Computed values

[r²SCAN] hexagonal YAgSn in P6_3mc: volume = 23.8 Å³ per atom
[HSE06] double perovskite La2MgSnO6: theoretical band gap = 5.78 eV
[r²SCAN] hexagonal BaGa12O19 in P6_3mc: energy of formation = -2.17 eV per atom
[r²SCAN] LiMgAs in F-43m: net moment = 0.00 μB per atom
[r²SCAN] monoclinic Ca2FeN2 in C2/m: density = 3.49 g/cm³, energy above competing phases = -27 meV/atom, cohesive energy = 4.58 eV/atom
[r²SCAN] HfPtGe in Pnma: net moment = 0.00 μB per atom
[r²SCAN] rhombohedral ZnHfO3 in R-3c, (10-14) facet: surface energy = 1.38 J/m²
[r²SCANh] hexagonal Li2O2 in P6_3/mmc: net moment = 0.00 μB per atom